Computed values

According to GGA-PBEsol, Nb<sub>3</sub>CN<sub>2</sub> in Immm has a density of states within about 0.2 eV of the Fermi energy of 0.412 states/eV per atom. According to GGA-PBEsol, the (100) face of HfTiSi<sub>2</sub> in Pmn2<sub>1</sub> (d<sub>slab</sub> = 3.7 Å) has a density of states within about 0.2 eV of the Fermi energy of 0.742 states/eV per atom. According to GGA-PBE, the (10-10) face of MoGe in P6/mmm (d<sub>slab</sub> = 15.6 Å) has a density of states within about 0.2 eV of the Fermi energy of 0.643 states/eV per atom. At the GGA-PBEsol level, the (100) face of HfVNiSi<sub>2</sub> in I-4m2 (d<sub>slab</sub> = 3.7 Å) shows a density of states within about 0.2 eV of the Fermi energy of 1.017 states/eV per atom. At the GGA-PBEsol level, the (110) surface of B2 ZrRu in Pm-3m (18.3 Å film) shows a density of states within about 0.2 eV of the Fermi energy of 0.524 states/eV per atom. According to GGA-PBE, the (11-20) face of Ge<sub>2</sub>SbAuTe<sub>5</sub> in P3m1 (d<sub>slab</sub> = 8.5 Å) has a density of states within about 0.2 eV of the Fermi energy of 0.420 states/eV per atom. At the GGA-PBE level, the (100) face of Co<sub>2</sub>ZrSi<sub>2</sub> in I4/mmm (d<sub>slab</sub> = 5.6 Å) shows a density of states within about 0.2 eV of the Fermi energy of 1.044 states/eV per atom. According to WC, the (11-20) face of NbS in P-6m2 (d<sub>slab</sub> = 9.8 Å) has a density of states within about 0.2 eV of the Fermi energy of 0.793 states/eV per atom. According to GGA-PBE, the (010) face of marcasite CrSb<sub>2</sub> (d<sub>slab</sub> = 6.9 Å) (remark: not the ground state) has a density of states within about 0.2 eV of the Fermi energy of 0.601 states/eV per atom, a spin polarization around the Fermi energy of 53.31 % and a largest atomic spin magnetic moment of 3.341 μB. At the GGA-PBEsol level, the (110) face of Co<sub>3</sub>Fe<sub>2</sub>Ni in Pmm2 (d<sub>slab</sub> = 6.0 Å) shows a density of states within about 0.2 eV of the Fermi energy of 1.111 states/eV per atom, a spin polarization around the Fermi energy of -70.94 % and a largest atomic spin magnetic moment of 2.739 μB. According to GGA-PBEsol, Ti<sub>2</sub>HfCN<sub>2</sub> in Imm2 has a density of states within about 0.2 eV of the Fermi energy of 0.360 states/eV per atom. At the GGA-PBE level, the (110) surface of RuNi2Si6 in Immm (6.3 Å film) shows a density of states within about 0.2 eV of the Fermi energy of 0.329 states/eV per atom. According to GGA-PBEsol, the (110) face of FeNiB in Fmmm (d<sub>slab</sub> = 7.1 Å) has a density of states within about 0.2 eV of the Fermi energy of 0.828 states/eV per atom, a spin polarization around the Fermi energy of -37.83 % and a largest atomic spin magnetic moment of 2.738 μB. At the GGA-PBEsol level, the (100) surface of Ni2InSb in Pmn21 (5.8 Å film) shows a density of states within about 0.2 eV of the Fermi energy of 0.653 states/eV per atom. According to revPBE, the (111) surface of Ti in Fm-3m (19.0 Å film) has a density of states within about 0.2 eV of the Fermi energy of 1.822 states/eV per atom. At the GGA-PBEsol level, the (111) surface of L12 Ni3Fe in Pm-3m (4.0 Å film) shows a density of states within about 0.2 eV of the Fermi energy of 1.183 states/eV per atom, a spin polarization around the Fermi energy of -67.83 % and a largest atomic spin magnetic moment of 2.852 μB. According to GGA-PBE, the (10-10) surface of WN in P63/mmc (4.9 Å film) has a density of states within about 0.2 eV of the Fermi energy of 0.423 states/eV per atom. At the r2SCAN meta-GGA level, the (10-10) face of TiS in P6<sub>3</sub>/mmc (d<sub>slab</sub> = 8.3 Å) shows a density of states within about 0.2 eV of the Fermi energy of 1.089 states/eV per atom. At the GGA-PBE level, the (101) surface of Zr4CuHg in P4/mmm (9.3 Å film) shows a density of states within about 0.2 eV of the Fermi energy of 1.041 states/eV per atom. At the GGA-PBEsol level, the (0001) face of C40 VSi<sub>2</sub> in P6<sub>2</sub>22 (d<sub>slab</sub> = 10.5 Å) shows a density of states within about 0.2 eV of the Fermi energy of 0.663 states/eV per atom, a spin polarization around the Fermi energy of -5.47 % and a largest atomic spin magnetic moment of 0.861 μB. At the GGA-PBEsol level, the (001) face of Fe in Fm-3m (d<sub>slab</sub> = 13.6 Å) (remark: doubtful) shows a density of states within about 0.2 eV of the Fermi energy of 1.894 states/eV per atom. According to DFT-LDA, the (10-10) face of NiFe in R-3m (d<sub>slab</sub> = 4.4 Å) has a density of states within about 0.2 eV of the Fermi energy of 1.206 states/eV per atom, a spin polarization around the Fermi energy of -72.64 % and a largest atomic spin magnetic moment of 2.942 μB. At the GGA-PBEsol level, the (100) surface of RuCo6 in C2/m (7.8 Å film) shows a density of states within about 0.2 eV of the Fermi energy of 1.502 states/eV per atom, a spin polarization around the Fermi energy of -36.45 % and a largest atomic spin magnetic moment of 1.743 μB. At the DFT-LDA level, a sheet of SnSTe in P3m1 (3 layers) shows a density of states within about 0.2 eV of the Fermi energy of 0.380 states/eV per atom. At the GGA-PBEsol level, L12 ScIn<sub>3</sub> in Pm-3m (remark: doubtful) shows a density of states within about 0.2 eV of the Fermi energy of 0.513 states/eV per atom and an average v<sub>F</sub> of 5.769 10⁵ m/s. At the WC level, PtPd<sub>2</sub> in I4/mmm shows a density of states within about 0.2 eV of the Fermi energy of 2.110 states/eV per atom. At the GGA-PBE level, the (101) surface of PdPb2 in I4/mcm (9.1 Å film) shows a density of states within about 0.2 eV of the Fermi energy of 0.590 states/eV per atom. According to GGA-PBEsol, the (0001) face of Ag in R-3m (d<sub>slab</sub> = 14.0 Å) has a density of states within about 0.2 eV of the Fermi energy of 0.298 states/eV per atom. According to GGA-PBE, the (010) face of NiSb<sub>2</sub> in Pnnm (d<sub>slab</sub> = 6.4 Å) has a density of states within about 0.2 eV of the Fermi energy of 0.902 states/eV per atom. According to GGA-PBE, the (100) surface of Co3Al8 in C2/m (8.0 Å film) has a density of states within about 0.2 eV of the Fermi energy of 0.431 states/eV per atom. According to DFT-LDA, a 2D sheet of HfSnSe<sub>4</sub> in P2/m (2-layer-thick film) has a density of states within about 0.2 eV of the Fermi energy of 0.250 states/eV per atom. At the GGA-PBE level, the (11-20) face of NbVN<sub>2</sub> in P3m1 (d<sub>slab</sub> = 7.8 Å) shows a density of states within about 0.2 eV of the Fermi energy of 0.560 states/eV per atom.